compound & case & method & remark & stable charge from the valence band maximum to the conduction band minimum of Si$_{0.5}$Ge$_{0.5}$ [e] \\
\hline
O vacancy near the interface of SiO$_{2}$ on a Si$_{0.5}$Ge$_{0.5}$(001) layer strained to the Si lattice & 5.6 Å deep in the a-SiO$_{2}$ layer measured from interface 1, bonded to 2 Si & TASK & one site in one model; shallow levels aren't counted & 0.00 \\